Simulation summary

Task: estimate the transition-state theory on r2SCAN+rVV10 (no better than guessing on published processes) result for the initial uptake of MoCl5 after the inhibitor trimethoxy(propyl)silane (100 Pa; a layer with a one-molecule gap in each cell wherever it stays) on TiN(111) bearing a full monolayer of O on the next N sites, one third of them capped with H, vs. amorphous SiO2 at 4.1 OH/nm² (p_precursor = 10 Pa) (remark: this method missed its lab check on sticking probabilities; first steps on ideal surfaces, not a film's selectivity; one patch of a glass that a learned potential made; the slab has a lower form; this approach missed its lab check on selectivity; uptake on SiO2 may be too low; uptake on oxidised TiN is rough).
Answer: decimal log of the ratio of uptake rates on oxidized TiN and on SiO2 at 250 °C 1.0, decimal log of the ratio of uptake rates on oxidized TiN and on SiO2 at 400 °C 1.8 and decimal log of the ratio of uptake rates on oxidized TiN and on SiO2 at 550 °C 2.2